DFT results

formula; space group; case; method; remark; result; measured
MgCd3SeS3; R3m; -; DFT (r2SCAN); -; volume 25.5 Å³ per atom; -
GaAl3PBi3; Cm, monoclinic; -; PBEsol+D3(BJ); doubtful: it includes the strain energy of another functional's geometry; formation energy 0.07 eV per atom; -
Sc2PbSnO6; R3, rhombohedral; (0001) biaxial strain, ε = +3%; hybrid DFT (HSE06); -; strain normal to the (0001) plane -2.469 %; -
ordered HfSe1.5Te0.5; P3m1, trigonal; -0.75% uniaxial deformation along [1-100]; r2SCAN+D3(BJ); -; volume 26.4 Å³ per atom; -
ZnN6; C2; -1.6% biaxial strain in the (001) plane; DFT (PBEsol); without LO-TO splitting; highest zone-center phonon frequency 2227 cm⁻¹; -
ordered Mg0.2Zn0.8Se0.4Te0.6; R3m, rhombohedral; -1% uniaxial deformation along [1-100]; r2SCAN+SOC; -; calculated band gap 0.85 eV; -
Hf4MoPd; P4/mmm; -; DFT (PBEsol); -; lowest optical phonon at the zone centre (negative if imaginary) 35.53 cm⁻¹; -
YAg5; F-43m, cubic; -; MACE-MPA-0 (machine-learned potential); without LO-TO splitting; highest zone-center phonon frequency 226 cm⁻¹; -
NbRu5Si4; P4/mmm, tetragonal; -; DFT (PBEsol); -; bulk modulus 271 GPa; -
Cu5Ni; P4/mmm; -; PBEsol+DMFT; -; "largest lasting moment of a d shell in the paramagnet 0.192 μB; largest instantaneous moment of a d shell 0.976 μB; mass enhancement of the quasiparticles 1.383"; -
LaSi3; Pmmn, orthorhombic; -; r2SCAN+SOC; -; formation energy -0.25 eV per atom; -
TaVIr6Al4; I4/mmm, tetragonal; -; AM05; -; formation energy -0.82 eV per atom; -
TiCuIn; P63/mmc, hexagonal; -; HSEsol; -; calculated band gap 0.00 eV; -
Mg5PdAl; P4/mmm, tetragonal; -; DFT (PBEsol); -; density of states within about 0.2 eV of the Fermi level 0.336 states/eV per atom; -
TaPt; Pmma, orthorhombic; +2% uniaxial deformation along [001]; MACE-MPA-0 (machine-learned potential); without LO-TO splitting; highest zone-center phonon frequency 140 cm⁻¹; -
ordered In0.5Ga0.5BSb2; Amm2, orthorhombic; -; DFT (r2SCAN); -; "density 5.852 g/cm³; mean distance to the nearest neighbour 2.444 Å; lattice constant a 4.044 Å; lattice constant b 8.110 Å; lattice constant c 12.00 Å; mean distance from B to its 4 nearest neighbours 2.381 Å"; -
SiSH2; Cm, monoclinic; -; rVV10; -; volume 17.8 Å³ per atom; -
TcNiPdSe6; P312; -; r2SCAN+rVV10; -; "density 6.736 g/cm³; mean distance to the nearest neighbour 2.442 Å; lattice constant a 6.313 Å; lattice constant c 5.263 Å; mean distance from the Tc site to its 6 nearest neighbours 2.520 Å"; -
PbHgSSe; P63mc, hexagonal; at 1 GPa; RS-DDH; -; calculated band gap 1.05 eV; -
Mg2NbCu3; P4/mmm, tetragonal; -; AM05; -; density of states within about 0.2 eV of the Fermi level 0.444 states/eV per atom; -
ZrZn2Ge; P4/mmm; -; r2SCAN+SOC; -; "density of states within about 0.2 eV of the Fermi level 0.287 states/eV per atom; mean Fermi velocity 7.881 10⁵ m/s"; -
chromium aluminium carbide; C2/m, monoclinic; -; MS-PBEl; -; calculated band gap 0.00 eV; Cr2AlC (MAX phase, P63/mmc): band gap 0 eV (a metal, no gap)
Sn2SiGe3; P3m1; -; HSEsol+SOC; -; calculated band gap 0.00 eV; -
MgLaY; I4mm; +3.38% shear strain between [110] and [001]; OFR2; -; density of states within about 0.4 eV of the Fermi level 1.242 states/eV per atom; -